Within RPBE on rescaled r2SCAN geometries, cleavage fracture on a (111) plane decorated with Co_Al substitutional defects in Al in Fm-3m (1 Co per 4 primitive in-plane unit cells (planar density 3.63 × 10¹⁴ cm⁻²), electrically neutral cell, fracture plane between layers initially 2.30 Å apart) (remark: not checked against measurements; may be of another magnetic state) is found to have an energy per unit cross-sectional area to cleave into two relaxed surfaces of 1.678 J/m2.
Within r2SCAN+rVV10 on r2SCAN geometries, decohesion between adjacent (110) planes in PbTe in Fm-3m (cleavage across an interplanar gap of 2.31 Å, exposing Pb and Te atoms on each side) (remark: not checked against measurements) is found to have a relaxed cleavage energy (sum over both faces, 1×1 cell) of 1.016 J/m2, an unrelaxed work of separation (both surfaces combined) of 1.209 J/m2 and an ideal cleavage strength (rigid separation, estimated at the opening where the r2SCAN stress peaks) of 6.21 GPa.